First-principles data

Within r2SCAN meta-GGA, RbKBrI in P4/mmm is found to have a volume per atom of 44 Å^3/atom.